{"compound": "unsupported 8-cation-layer (001) slab cleaved from ferroelectric o-Hf0.5Zr0.5O2 (Pca21)", "system": "polarized along c, alternating planes of hafnium and zirconium, F⁻ attached to the positive face and fluorine substituted for oxygen on the negative face, 1 of each per 26 Å²", "method": "r2SCAN+rVV10", "remark": "not checked against measurements", "γ_surf (mean of both faces, relative to the crystal and free HF and H2O at 0 K) [J m-2]": 1.3, "excess energy over the bulk monoclinic (P21/c) polymorph and free HF and H2O molecules at 0 K [meV per cation]": 301.9, "parent-crystal ΔE vs. bulk monoclinic (P21/c) [meV per cation]": 39.3, "vacuum-level shift on going from the negatively to the positively polarised face [eV]": -0.79}
{"compound": "free-standing (110) slab of tetragonal (P42/nmc) HfO2 with 6 cation layers", "system": "clean surfaces, biaxial strain ε = -3%, indices of the 3.6 × 3.6 × 5.2 Å bulk cell", "method": "PBEsol on r2SCAN+rVV10 geometries", "remark": "not checked against measurements; it may have no barrier to the lower form; only metastable", "γ_surf (mean of both faces, relative to the equally strained crystal) [J m-2]": 1.7, "E − E_bulk(monoclinic P21/c, unstrained) [meV per cation]": 657.4, "absolute vacuum-level difference between the two surfaces [eV]": 0.00}
{"compound": "a free-standing (100) film of 6 cation layers cut from rutile (P42/mnm) TiO2", "system": "bare", "method": "r2SCAN on r2SCAN+rVV10 geometries", "remark": "not checked against measurements", "γ_surf (mean of both faces) [J m-2]": 0.9, "absolute vacuum-level difference between the two surfaces [eV]": 0.00}
{"compound": "a free-standing (-101) film of 10 cation layers cut from monoclinic (P21/c) ZrO2", "system": "bare", "method": "LDA on r2SCAN+rVV10 geometries", "remark": "not checked against measurements", "γ_surf (mean of both faces) [J m-2]": 1.5, "relative energy with the bulk monoclinic (P21/c) phase set to zero [meV per cation]": 334.7, "absolute vacuum-level difference between the two surfaces [eV]": 0.00}